Computed values

When PbAu₄SiP₄ [Amm2] is calculated with DFT-PBE (remark: doubtful), the average nearest-neighbor distance is 2.383 Å, the lattice parameter c is 11.70 Å, the average distance from Pb to its 9 nearest neighbors is 3.527 Å and the average distance from Si to its 9 nearest neighbors is 2.996 Å.